## TiBr2Cl in Ama2, #40
DFT-LDA results
atomic volume: 23.2 A^3/atom

## Pd5Ge in C2/m, #12
MS-PBEl results
remark: doubtful: it includes the strain energy of another functional's geometry
formation energy from the elements: -0.35 eV per atom

## V7Cu in I4/mmm
r2SCAN meta-GGA results
atomic volume: 13.1 A^3/atom

## RhPdAs in P4/nmm, +1.6% uniaxial strain along [100]
DFT (PBEsol) results
computed bandgap: 0.00 eV

## In6AlP7 in R3m, #160
DFT (PBEsol) results
orientationally averaged effective hole mass (harmonic average): 0.162 m₀

## C18H15ClF3NO in P1, #1
r2SCAN+D3(BJ) results
crystal density: 1.504 g/cm³
average nearest-neighbor distance: 1.156 Å
cell length a: 4.942 Å
unit-cell parameter b: 8.116 Å
lattice parameter c: 10.20 Å
mean radius of the first coordination shell around the chlorine site: 1.741 Å

## Ba2TlNbO6 in C2/m, #12
r2SCAN meta-GGA results
computed smallest direct gap: 2.676 eV

## Y2OsPt3Si4 in P-4m2
DFT (PBEsol) results
lowest q = 0 optical phonon frequency ν_opt (minus sign if imaginary): 68.09 cm⁻¹

## ScAuHg in P4/mmm, #123
PET-OMAD-S (machine-learned potential) results
stiffness matrix element C44: 41.94 GPa
Poisson's ratio νH in the Hill approximation: 0.357

## LaPdGa in P-6m2, #187
r2SCAN meta-GGA results
formation energy from the elements: -0.88 eV per atom

## Fe6Pt5Ni in Immm
DFT (PBEsol) results
near-Fermi-level density of states (DOS, window half-width ≈ 0.4 eV): 0.784 states/eV per atom
degree of spin polarisation around EF: -27.40 %
largest local spin magnetic moment μ_spin: 2.855 μB

## Pt5CuSi in P4/mmm, #123, with the lattice vectors of Pt5AgSi
PET-OMat-S (machine-learned potential) results
stiffness matrix element C44: 54.65 GPa
Poisson's ratio νH in the Hill approximation: 0.354
polycrystalline P-wave velocity: 3.865 km/s
transverse sound velocity vt of the polycrystalline aggregate: 1.835 km/s
elastic Debye temperature θD: 244.1 K

## Y2CN2O2 in P6_3/mmc, #194
HSE06 hybrid DFT results
computed bandgap: 5.21 eV

## greenockite (cadmium monosulfide), applied [0001]–[11-20] shear of +4.5%
Stillinger-Weber (force field) results
E_strain: 6.119 meV atom⁻¹
σ_shear: 1.766 GPa

## Fe3As2O8 in P-1
MACE-MPA-0 (machine-learned potential) results
lowest q = 0 optical phonon frequency ν_opt (minus sign if imaginary): 56.31 cm⁻¹

## AgInVF6 in F-43m, #216
DFT (PBEsol) results
total magnetic moment per atom: 0.11 μ_B/atom